MACE-MPA-0 (machine-learned potential) gives AgHfMgZr in P4mm, no. 99 (remark: without LO-TO splitting) a highest Γ-point phonon frequency of 199 cm-1.